With HSE06 + spin-orbit coupling, we obtain for Ge/SiGe (Ge content 81.25%) grown on Si0.3125Ge0.6875(110) a conduction band step from Ge to Si0.1875Ge0.8125 of 0.0632 eV, a valence band step from Si0.1875Ge0.8125 to Ge of 0.194 eV, a calculated energy gap of Ge of 0.624 eV and a calculated energy gap of Si0.1875Ge0.8125 of 0.881 eV.
With r2SCAN+rVV10, we obtain for trigonal Te(10-10) with a cubic PtP2(100) overlayer an ideal work of separation of 0.827 J/m^2, a d_min (film–substrate) of 2.54 Å and an interface dipole (ID) of 0.793 eV.